[r2SCAN+rVV10] AgAlSnSe4 in I-4, (101) surface: surface energy per unit area = 0.56 J/m2